Simulation summary

Within r2SCAN+rVV10, the (010) surface of C49 TiSi2 [Cmcm] is found to have a vacuum work function of 4.25 eV. Experiment gives TiSi2 (Fddd) a work function of 3.95 eV.

Li3N6O10Y13 [R3m] was studied in DFT-r2SCAN, where its B0 equals 127 GPa.